Computed values

Formula & Case & Theory & Remark & 400 °C desorption rate constant of the gaseous product, as log10(k/s⁻¹) & log10 of the reaction probability per surface collision at 400 °C \\
\hline
amorphous SiO2 film surface with an areal OH density of 4.1/nm² & reaction O-H* + MoO2Cl2 → O-MoO2Cl* + HCl at a full inhibitor layer of benzotriazole (bound by benzotriazole + OH* → C6H4N3* + H2O; 2.1 per nm²), cell footprint 1.45 nm², gas pressure set to 10 Pa & transition-state theory on r²SCAN+rVV10 & not checked against measurements; one patch of a glass that a learned potential made; the slab has a lower form; with estimated vibrations & 11.9 & -5.9 \\